DFT results

[r2SCAN+rVV10] initially bare hexagonal La2O3(0001), after adsorbing 0.8 HF per nm², 1.20 nm² cell (remark: a rebuilt layer, which a real surface needn't reach; from a provisional projection): mean ICOHP per F–La bond, added F with 3 La neighbours = -2.46 eV, mean BO(F–La) by ICOBI, added F bonded to 3 La = 0.28